When a regular C-C bond near the SiO2/4H-SiC interface (polar faces, model 4) (1.1 Å into the 4H-SiC from interface 1, the Si face, (0001), of 4H-SiC against SiO2, at a site bonded to 1 C + 3 Si) is calculated with hybrid DFT (HSE06) (remark: one site in one model; shallow levels aren't counted), the energetically favored charge state across the whole 4H-SiC bandgap is 0.00 e.